DFT results

Within r²SCAN, In6Ga4As5P3Sb2 (space group Cm, #8) is found to have a mixing energy relative to In3Ga2P4Sb and In3Ga2As4Sb in the R3m structure of 5.921 meV/atom.

The (100) surface plane of BaPdSi3 (space group I4mm, #107) (4.4 Å slab) was studied in MACE-MPA-0 (machine-learned potential), where its surface energy equals 0.66 J/m^2.

Within r²SCAN, tin on the gallium site (SnGa) in Sc2AgGa (space group P4/mmm, #123) (substitution level 1/8) is found to have a substitutional energy of 0.20 eV.

Within PET-OMat-S (machine-learned potential), Ti2Cu3Al (space group Cmmm, #65) is found to have a bulk elastic modulus of 122 GPa.

Tellurium on the phosphorus site (TeP) in Sr4PSe2 (space group Cmcm, #63) (substitution level 1/6) was studied in r²SCAN+SOC, where its electronic DOS in a window of about ±0.4 eV centered on the Fermi energy equals 0.422 states/eV per atom.

Within PBEsol, the (100) surface plane of MoPd7 (space group I4/mmm, #139) (9.7 Å slab) is found to have a workfunction of 4.99 eV.

The (110) surface of Mn2Ag2AlS6 (space group C2/m) (9.7 Å film) was studied in HSEsol, where its largest local spin magnetic moment μ_spin equals 3.647 μB.

MgLa3Ce3Sn (space group P-4m2, #115) was studied in PBEsol, where its magnetic moment per atom equals 0.30 μB per atom.

Within r²SCAN, neutral interstitial lithium (Li_i) in Rb2MgMnF6 (space group Fm-3m, #225) (40-atom simulation cell) (remark: doubtful: the moment doesn't fit the electron count, so bands are partly filled on this k-mesh) is found to have a calculated largest gap near EF of 3.423 eV and a calculated energy gap between occupied and unoccupied states of 0.000 eV.

A (10-10)-oriented film of iron diboride (FeB2) (~10 Å thick) was studied in PBEsol, where its magnetic moment per atom equals 0.07 μB per atom.

The (10-10) surface of MgAu4Zn2Al (space group R-3m) (3.9 Å film) was studied in PBEsol+D3(BJ), where its electronic DOS in a window of about ±0.2 eV centered on the Fermi energy equals 0.288 states/eV per atom.

Ta6RhNi (space group Pm-3, #200) was studied in LAK, where its electronic DOS in a window of about ±0.4 eV centered on the Fermi energy equals 0.683 states/eV per atom.